Simulation summary

compound; space group; case; theory; strain energy Es [meV/atom]; uniaxial stress (tension positive) [GPa]
Al2CuCo; No. 123; +3% uniaxial strain along [001]; MACE-MPA-0 (machine-learned potential); 2.778; 2.276